DFT results

aqueous-phase Si(OSiH3)3-SiH3, initial state, bond at the dash not yet attacked; ωB97M-V/SMD//B3LYP-D4; Si-Si Wiberg bond order (bond to the leaving group) 0.92; intrinsic atomic orbital partial charge on the central silicon atom 1.52 e; intrinsic atomic orbital (IAO) charge of the departing silicon 0.35 e; HOMO energy -10.285 eV; LUMO level (possibly a diffuse orbital) 0.799 eV